At the GGA-PBEsol level, NaTlS2 (C2/m) shows a B$_{0}$ of 45 GPa.
At the PET-OMat-S (machine-learned potential) level, Cu$_{10}$Ni$_{3}$Co$_{3}$ (Cmmm, no. 65) shows a B$_{0}$ of 159 GPa.